[r²SCAN+U and HSE06] MnSn(BO₃)₂ (R3̄, rhombohedral): low-frequency dielectric constant = 9.1
[r2SCAN meta-GGA] MgHgZn2S4 (I-42m): low-frequency dielectric constant = 9.9
[r2SCAN meta-GGA] LaNi₄B (P6/mmm, hexagonal): 1D u_rms(La) at 298 K = 0.081 Å, 1D u_rms(Ni) at 298 K = 0.079 Å, 1D u_rms(B) at 298 K = 0.076 Å
[r2SCAN meta-GGA] CaPdCd (Pnma, orthorhombic): electron–phonon coupling constant λ = 0.21, percentage of the electron-phonon coupling constant λ from the three lowest branches = 20 %, critical temperature for superconductivity = 0.00 K, anisotropic T_c = 0.00 K, γ (with electron-phonon mass enhancement) = 3.5 mJ/(K² mol of formula units), electronic density of states N(E_F) for both spin directions = 0.41 per eV per atom
[r2SCAN meta-GGA] InGaS3 (P61): position of the strongest Raman peak = 235 1/cm, Raman peak area percent (strongest line) = 51, scattering efficiency of the strongest Raman line = 1100 ×10⁻⁹ per cm per sr, differential Raman cross section per unit volume summed over all lines = 2200 ×10⁻⁹ per cm per sr, average electronic dielectric constant = 5.43
[r²SCAN + spin-orbit coupling] Ag2MgSnSe4 (I-4), holes (remark: The undoped crystal's own electrons and holes change the coefficient by 10 μV/K or more up to 10¹⁹ per cm³ at 900 K, and the second set's often at heavier doping and lower temperature too. Those values hang on the gap, and on giving electrons and holes the same relaxation time. r2SCAN usually makes a gap too narrow. HSE06 gives these bands a gap of 1.27 eV): thermopower at 900 K for a doping level of 1e+18 cm⁻³ = 118 μV/K, thermopower at 900 K for a doping level of 1e+19 cm⁻³ = 506 μV/K, thermopower at 900 K for a doping level of 1e+20 cm⁻³ = 328 μV/K, thermopower at 900 K for a doping level of 1e+21 cm⁻³ = 163 μV/K
[r2SCAN meta-GGA] Na₃NpO₄ (Fmmm, orthorhombic): upper limit of the phonon spectrum = 721 1/cm, highest long-wavelength LO phonon frequency ω_LO = 721 1/cm, phonon band center = 278 1/cm, Debye temperature θ_D from the average phonon frequency = 533 K, largest phonon band gap = 26 1/cm, zero-point vibrational energy (ZPVE) = 51.7 meV atom⁻¹
[r²SCAN + spin-orbit coupling] hexagonal BiPO4 (P3121), electrons: max. power factor/τ (T = 300 K) = 9.2 ×10¹⁰ W/(m K² s), max. power factor/τ (T = 600 K) = 14 ×10¹⁰ W/(m K² s), max. power factor/τ (T = 900 K) = 16 ×10¹⁰ W/(m K² s)
[r2SCAN meta-GGA] Sc2GeAs (Cmcm): ω_p = 2.9 eV, root-mean-square Fermi velocity = 0.45 ×10⁶ m/s, electronic density of states N(E_F) for both spin directions = 0.32 per eV per atom, electron–phonon coupling constant λ = 0.27, transport electron-phonon coupling constant = 0.27, phonon energy ħω where cumulative λ_tr(ω) reaches λ_tr/2 = 19 meV
[r2SCAN meta-GGA] Al₂SiO₄F₂ (Pnma, orthorhombic): rms displacement of O along the a axis at 298 K = 0.062 Å, b-axis RMS displacement of O at 298 K = 0.060 Å, root-mean-square displacement of oxygen along the c axis at 298 K = 0.065 Å, rms displacement of F along the a axis at 298 K = 0.079 Å, b-axis RMS displacement of F at 298 K = 0.076 Å, root-mean-square displacement of fluorine along the c axis at 298 K = 0.076 Å
[r²SCAN+U] LaNiB₃O₇ (Cmme, orthorhombic): rms displacement of La along the a axis at 298 K = 0.061 Å, b-axis RMS displacement of La at 298 K = 0.066 Å, root-mean-square displacement of lanthanum along the c axis at 298 K = 0.069 Å, rms displacement of Ni along the a axis at 298 K = 0.066 Å, b-axis RMS displacement of Ni at 298 K = 0.054 Å, root-mean-square displacement of nickel along the c axis at 298 K = 0.054 Å
[HSE06 + spin-orbit coupling] LaTaON₂ (Fmmm, orthorhombic), electrons as charge carriers: max. power factor/τ (T = 300 K) = 17 ×10¹⁰ W/(m K² s), max. power factor/τ (T = 600 K) = 42 ×10¹⁰ W/(m K² s), max. power factor/τ (T = 900 K) = 71 ×10¹⁰ W/(m K² s)